Computed values

compound  symmetry  method  result
C₁₄H₁₀N₂O₄PtS₄  P1̄  r²SCAN+rVV10  hole mass (at 11° from a) 3.0 m_e; hole mass (at 10° from c) 9.8 m_e
Ba₃YPtRuO₉  C2/m  DFT (r2SCAN)  hole mass (along b) 6.4 m_e; hole mass (at 3° from a) 8.3 m_e; hole mass (at 3° from the normal to the ab plane) 18 m_e